Computed values

At the r2SCAN+rVV10 level, the band of the symmetric C-H stretch of CH3 bonded to Al (one mode per cell) at the reacting site after the step SiMe3* → SiMe2* + Me* (earlier: SiMe3(NMe2) dissociates at its bond to NMe2) on bare Al(111) surface (cell area 1.1 nm²) (remark: such values missed their lab check in r2SCAN+rVV10; the product may have lower forms) shows a harmonic frequency of 2984 1/cm, an anharmonic frequency (Morse estimate) of 2853 1/cm and a harmonic wavenumber after deuteration (H → D) of 2142 1/cm.

At the RPBE//r2SCAN+rVV10 level, the reaction Cu* + Cl* + CH3CN(g) → Cu vacancy + CuCl(CH3CN)(g) at a top Cu atom (originally bonded to 3 Cl) on (110) CuCl (1.60 nm² surface cell) (remark: not checked against measurements; the whole slab distorted, so it may not be the real surface) shows an overall reaction energy per removed atom of -0.15 eV.

According to DD-PBE0 on HSE06 geometries, Ga on Al's site next to interstitial N in wurtzite AlN (space group P63mc) (charge +1, spin 1, about Cs symmetry) (remark: such values missed their lab check; not corrected for spin contamination; values under 150 MHz may be the supercell's) has a spin-spin dipolar zero-field splitting parameter D of 18671 MHz and a magnitude of the zero-field splitting parameter E (spin-spin contribution only) of 27 MHz.

According to DD-r2SCAN, the Ti–B complex (TiMg–BMg) in periclase (magnesium oxide) (ground-state configuration in each charge state) (remark: not checked against measurements) has a lowest of the three principal elastic dipole components, charge +3, Fermi level pinned to the VBM (positive = lattice dilation) of 3.2 eV, a middle eigenvalue of the elastic dipole tensor, charge state +3, EF at the valence band maximum (positive for lattice expansion) of 5.7 eV and a P_max(q = +3, EF = E_VBM), largest eigenvalue of the elastic dipole tensor (positive = expansion) of 11.8 eV.